Simulation summary

## Ni4TiGeRe4Te2O28 (P312, No. 149)
DFT (r2SCAN) results
E_form: -1.6 eV per atom

## GaAl3Sb4 (P-43m), (100) surface
r²SCAN+rVV10 results
γ_surf: 1.0 J/m^2

## YIr5 (P6/mmm)
DFT (r2SCAN) results
net magnetic moment μ: 0.0 μB/atom

## CaYAlSiO6 (Pc)
DFT (r2SCAN) results
net magnetic moment μ: 0.0 μB/atom

## MoNaAs (P63/m, No. 176)
r²SCAN+rVV10 results
bulk modulus K: 46 GPa

## Sc2TaRe3 (R-3m)
DFT (r2SCAN) results
net magnetic moment μ: 0.0 μB/atom

## NbCoO4 (I41md, No. 109)
DFT (r2SCAN) results
bulk modulus K: 238 GPa

## AlGaNi3Si4(101) slab (Imm2, No. 44)
RPBE results
remark: on the AlSi2 side of (101), next to Al and Ni
RPBE activation energy for H2 dissociation from the gas phase: 0.63 eV
ETS for H2 dissociation in RPBE: 0.63 eV
final-state energy EFS for H2 dissociation (adjacent fragments, RPBE): 0.00 eV

## Cs2TeF4 (P4/mmm), (100) surface
r²SCAN+rVV10 results
valence band maximum below the vacuum level: 2.4 eV

## Ge2Nb3V6S6 (P-62m, No. 189)
a learned potential, on a structure that the potential relaxed and DFT didn't results
mean atomic volume of the structure optimised with a machine-learned potential and not with DFT: 16.12 Å3/atom
MLFF formation energy E_form of the MLFF-optimised structure without DFT re-optimisation: -0.843 eV per atom
ML-potential decomposition energy (negative if stable, structure relaxed by the potential and not by DFT): 106 meV atom⁻¹

## KLa2Te3 (Immm)
r²SCAN+rVV10 results
shear modulus: 23 GPa
Young's modulus E: 58 GPa

## HfScHo2B8 (P6/mmm, No. 191)
DFT (r2SCAN) results
bulk modulus K: 198 GPa